formula & space group & method & permittivity at 633 nm (ε1) & permittivity at 633 nm (ε2) \\
\hline
Cu$_4$Ge$_4$Hf$_2$Sc & Immm, orthorhombic & r2SCAN & 11 & 20 \\